| Crystal | Case | Theory | Electron affinity [eV] |
|---|---|---|---|
| monoclinic AlNbO4 | (100)-oriented surface, slab thickness = 5.8 Å | DFT (PBE) | 4.0 |